First-principles data

Compound  Space group  System  Method  Remark  Surface energy [J/m²]  observed
Hf3CN2 (10-10) surface  P6322, no. 182  9.4 Å thin film  PET-OMAD-S (machine-learned potential)  -  2.92  -
MoWNbC3 (010) surface  Amm2, no. 38  5.9 Å thin film  DFT-PBEsol  doubtful: it includes the strain energy of another functional's geometry  3.41  -
tetragonal diplatinum silicide (100) surface  -  3.9 Å thin film  DFT-PBEsol  -  1.80  -
face-centered cubic aluminum (111) surface  -  14.0 Å thin film  DFT-PBEsol  -  0.97  Al (Fm-3m): mean surface energy = 0.98 J/m² (solid-vapor surface)
Sn2Au2CuAg (100) surface  Immm, no. 71  4.1 Å thin film  DFT-PBE  -  0.59  -
NbTaC (11-20) surface  P3m1, no. 156  6.2 Å thin film  DFT-PBE  doubtful: it includes the strain energy of another functional's geometry  3.31  -
W2NbTaO8 (010) surface  Cmmm, no. 65  7.0 Å thin film  DFT (LDA)  -  1.39  -
PdPtGe2 (100) surface  Pmn21, no. 31  7.3 Å thin film  vdW-DF-cx  doubtful: it includes the strain energy of another functional's geometry  1.55  -
CrSr3N3 (0001) surface  P63/m, no. 176  13.0 Å thin film  DFT-PBEsol  doubtful: a reported test of magnetic order or of stability may not show what is said of it  0.71  -
TaTiGe2Si2 (110) surface  F222, no. 22  6.3 Å thin film  DFT (LDA)  -  2.03  -
orthorhombic NiTiSi (100) surface  -  12.2 Å thin film  PET-OMat-S (machine-learned potential)  -  2.51  -
orthorhombic cesium lead bromide (010) surface  Pnma, no. 62  9.1 Å thin film  PBE+D3  doubtful: it includes the strain energy of another functional's geometry  0.27  -